Simulation summary

Within HSE06 hybrid DFT, orthorhombic Sn4Te3S (space group Pmn2_1, No. 31) is found to have a total magnetic moment per atom of 0.00 μB/atom.
Within r²SCAN+rVV10, tetragonal Mg5TeSe4 (space group I-4m2, No. 119) is found to have a total magnetic moment per atom of 0.00 μB/atom.
monoclinic La2OS2 (space group P2_1/c, No. 14) was studied in HSE06 hybrid DFT, where its total magnetic moment per atom equals 0.00 μB/atom.
monoclinic AlMg4 (space group C2/m, No. 12) was studied in r²SCAN+rVV10, where its total magnetic moment per atom equals 0.00 μB/atom.
rhombohedral Hf7CdSrO16 (space group R3, No. 146) was studied in r2SCAN meta-GGA, where its total magnetic moment per atom equals 0.00 μB/atom.
Within r2SCAN meta-GGA, full-Heusler VFe2Si is found to have a total magnetic moment per atom of 0.00 μB/atom.
tetragonal Zn2AgTlS4 (space group I-42m, No. 121) was studied in r2SCAN meta-GGA, where its total magnetic moment per atom equals 0.00 μB/atom.
Within r²SCAN+rVV10, triclinic NiSb7As24Te48 (space group P1, No. 1) is found to have a total magnetic moment per atom of 0.00 μB/atom.
Within r2SCAN meta-GGA, orthorhombic Pb2CaO3 (space group Pnma, No. 62) is found to have a total magnetic moment per atom of 0.00 μB/atom.
tetragonal CaSiP2 (space group I-42d, No. 122) was studied in r2SCAN meta-GGA, where its total magnetic moment per atom equals 0.00 μB/atom.
ilmenite-type calcium stannate was studied in r2SCAN meta-GGA, where its total magnetic moment per atom equals 0.00 μB/atom.
ZnSO4 (space group F-43m) was studied in HSE06 hybrid DFT, where its total magnetic moment per atom equals 0.00 μB/atom.
Within HSE06 hybrid DFT, orthorhombic Mg2TeO5 (space group Cmcm, No. 63) is found to have a total magnetic moment per atom of 0.00 μB/atom.
Within r2SCAN meta-GGA, orthorhombic Ho3SbO7 (space group Cmcm, No. 63) (remark: 4f moments left out) is found to have a total magnetic moment per atom of 0.00 μB/atom.
Within HSE06 hybrid DFT, orthorhombic MgCa23Ge4O32 (space group Cmmm, No. 65) is found to have a total magnetic moment per atom of 0.00 μB/atom.
monoclinic Ta2Te2Se (space group C2/m, No. 12) was studied in r²SCAN+rVV10, where its total magnetic moment per atom equals 0.00 μB/atom.
ZnInAlSe4 (space group I-4) was studied in r2SCAN meta-GGA, where its total magnetic moment per atom equals 0.00 μB/atom.
Within r2SCAN meta-GGA, Pr2Ni12Ge7 (space group P-6) (remark: 4f moments left out) is found to have a total magnetic moment per atom of 0.00 μB/atom.
Within DFT (PBEsol), SrPd5Sn3 (space group Pnma) is found to have a total magnetic moment per atom of 0.00 μB/atom.
orthorhombic TlRuLa3 (space group Pnma, No. 62) was studied in r2SCAN meta-GGA, where its total magnetic moment per atom equals 0.00 μB/atom.
orthorhombic BiHo4S2 (space group Cmcm, No. 63) was studied in r2SCAN meta-GGA (remark: 4f moments left out), where its total magnetic moment per atom equals 0.00 μB/atom.
Within r2SCAN meta-GGA, rhombohedral CaCN2 (calcium cyanamide) (space group R-3m, No. 166) is found to have a total magnetic moment per atom of 0.00 μB/atom.
trigonal Mg2B (space group P-3m1, No. 164) was studied in r2SCAN meta-GGA, where its total magnetic moment per atom equals 0.00 μB/atom.
Zn3InGaO6 (space group R3m) was studied in r2SCAN meta-GGA, where its total magnetic moment per atom equals 0.00 μB/atom.